Simulation summary

When the (110) surface of In2PSb in I-42d (4.4 Å film) is calculated with HSE06, the ionization energy is 5.47 eV.